Simulation summary

| compound | space group | system | theory | remark | result |
|---|---|---|---|---|---|
| CHCCHCC(ads) → CHCCCC(ads) + H(ads) on RuAl(110) with mixed Al/Ru termination | - | - | rev-vdW-DF2 | this method missed its lab check | Ea from the adsorbed reactant 1.46 eV |
| Mn adatom on Cu(110) | - | - | transition-state theory on PBEsol with r²SCAN+rVV10's prefactor | the same calculation in r2SCAN+rVV10 missed its lab check on barriers; the prefactor is assumed, and may be tenfold off | kex per path, adatom ↔ surface atom (T = 25 °C) 1.5e+08 s⁻¹; kex per path, adatom ↔ surface atom (T = 100 °C) 9.8e+08 s⁻¹; kex per path, adatom ↔ surface atom (T = 250 °C) 8.7e+09 s⁻¹; kex per path, adatom ↔ surface atom (T = 400 °C) 2.9e+10 s⁻¹ |
| clean GaAs(111)A-2×2 | - | reaction Sb(CH3)3(g) → Sb(CH3)2* + CH3* (dissociative adsorption; Sb(CH3)2 goes to the Ga atom and CH3 to the As atom) at two bonded surface atoms (bare Ga and bare As), 1.66 nm² cell | rev-vdW-DF2//r²SCAN+rVV10 | not checked against measurements | E_ads before reaction (negative = bound) -0.65 eV; energy change on going from the separated reactants to the product -0.05 eV |
| monoclinic HfO2 | P21/c | In on Hf's site next to Y on Hf's site, charge -1, spin 1/2, about C1 symmetry, nucleus: Y with 7 O at 2.17 to 2.34 Å, part of the defect, 4.3 Å from the atom with the most spin | DFT-HSE06 | this charge is never the stable one | spin density integrated over the atom's Voronoi cell 0.002 electrons; p-projected spin magnetization within the atom's PAW sphere 0.002 electrons; d-projected spin magnetization within the atom's PAW sphere 0.001 electrons |
| amorphous Ga-Zn oxide (Ga:Zn = 5:1) | - | H atom (neighbours Ga at 1.58 Å (which has 3 O), Ga at 1.76 Å (4 O); nearest O at 2.29 and 2.45 Å) at an O vacancy with one H 4.0 Å away (charge +1; as H on metal; the missing O was bonded to 3 Ga; the metals nearest to the vacant site are Ga at 1.7 Å, Ga at 2.1 Å, Ga at 2.4 Å, Ga at 3.0 Å and Ga at 3.4 Å) | HSE06 on r²SCAN geometries | such values missed their lab check, which had only other elements; a learned potential made the glass; includes a lasting rearrangement of the glass | ²H quadrupolar coupling constant (C_Q) 0.108 MHz; electric field gradient asymmetry parameter 0.14 |
| Si(100)-2×1 surface saturated with H–Si–Si–NH2 dimers, all oriented the same way within a row | - | surface Si atom (bonded to H and 2 Si, and to C of the adsorbate; 1.6 Å below the adsorbate-free surface's top heavy atom) beside reacted CO2 (inserted into a surface Si-Si bond), surface coverage 0.85 nm⁻² | r²SCAN ΔSCF on r²SCAN+rVV10 geometries | other products may be lower | Si 2p3/2 BE (vs. E_vac of the adsorbate-free surface, one-point calibration to experiment) 103.91 eV; Si 2p3/2 core-level shift with respect to the substrate line 0.66 eV; Si 2p3/2 BE shift from the substrate line (initial-state part only) 0.18 eV; final-state contribution to the Si 2p3/2 core-level shift relative to the substrate peak 0.48 eV |
| initially bare GaN(10-10), after replacing 2 N by 3 O at 2.0 places per nm² | - | 0.99 nm² supercell | r²SCAN+rVV10 | from a provisional projection | initial mean ICOHP of intact Ga–N backbonds, surface Ga later bonded to 2 added O -5.74 eV; mean ICOHP of remaining gallium–nitrogen back bonds after the modification at surface Ga attached to 2 added O -5.34 eV |
| beta-silicon nitride | #176 | arsenic incorporated on the nitrogen sublattice, 6h N site, charge -2, As relaxed off-centre, no free-carrier scattering, 1×10²⁰ cm⁻³, direction-averaged | HSE06 (partly with r²SCAN force constants) + T-matrix and Boltzmann transport | the same calculation in r2SCAN missed its lab check on dopants that give free carriers; the defect's scattering is probably a little low; may not be converged in the phonon mesh; this method makes the pure crystal's conductivity far too high | κ_lat(200 K) 87.0 W m-1 K-1; κ_lat(400 K) 50.6 W m-1 K-1; κ_lat(600 K) 38.3 W m-1 K-1 |
| P diffusion along the Σ3(111)[1-10] symmetric tilt GB in bcc Mo | - | - | RPBE | the same calculation in r2SCAN missed its lab check | energy of substitutional P above the most favourable P configuration there 0.03 eV; relative energy of the P interstitial or interstitialcy, referenced to the most stable P state there 0.00 eV |
| wurtzite AlN | P63mc | Ga on Al's site next to Li on Al's site, charge -1, spin 1/2, about Cs symmetry, nucleus: Ga with 4 N at 1.92 to 1.97 Å, part of the defect, 1.93 Å from the atom with the most spin | DFT-HSE06 | the isotropic part lacks core polarization | gallium-69 hyperfine parameter along the principal axis of weakest coupling -90.2 MHz; gallium-69 hyperfine parameter along the principal axis of second-strongest coupling -90.8 MHz; largest-magnitude principal value of the ⁶⁹Ga hyperfine tensor -92.0 MHz |
| low-density amorphous InGaZnO4 (mass density 5.53 g/cm³) containing an O_i defect | - | at a site where it rests at charge 0 as a peroxide ion, with O bonded to Zn at 2.00 Å, In at 2.16 Å, and O bonded to Zn at 2.06 Å, Zn at 2.11 Å, In at 2.28 Å | DFT-HSE06 | a learned potential made the glass; not checked against measurements, and a related check on crystals missed; one site in one model; includes a lasting rearrangement of the glass | ε(-2/0) − Ev 1.65 eV |
| ligand-exchange pathway from Sn(CH3)2Cl2 + Al(CH3)3 to Sn(CH3)3Cl + Al(CH3)2Cl in the gas phase | - | - | CCSD(T)//ωB97X-D3(BJ) | not checked against measurements | ΔrH(298 K) -66.5 kJ mol⁻¹ |